Simulation summary

Formula, Space group, Method, Cell volume per atom [Å^3/atom]
AsGaTi₆, "P6̄m2, hexagonal", DFT-PBEsol, 15.5